Simulation summary

Task: estimate the B3LYP result for Mo2SSe2Te (P3m1) (-0.75% uniaxial strain along [0001]).
Answer: calculated smallest direct gap 1.617 eV

Q: What does PBE give for tetragonal ordered In0.75Ga0.25Te (I422, tetragonal) (pressurized to 0.5 GPa)?
A: The average volume per atom is 31 Å³ per atom.